Simulation summary

B3LYP-D4/C-PCM with no outer waters predicts that [WOCl2(OH)3]²⁻ dissolved in water (spin-1/2 octahedral complex) has a W–Cl bond distance of 2.565 Å, a W–O(oxo) bond distance of 1.755 Å, a length of the shortest W–OH bond of 1.984 Å and a length of the longest tungsten–hydroxide bond of 2.036 Å.
B3LYP-D4/C-PCM with no outer waters predicts that the water-solvated [WCl(OH)3(H2O)2] complex (distorted octahedron, 2S+1 = 3) has a W–Cl bond distance of 2.417 Å, a length of the shortest W–OH bond of 1.936 Å, a length of the longest tungsten–hydroxide bond of 1.976 Å, a shortest W–OH2 bond length of 2.202 Å and a longest W–O(H2O) bond of 2.297 Å.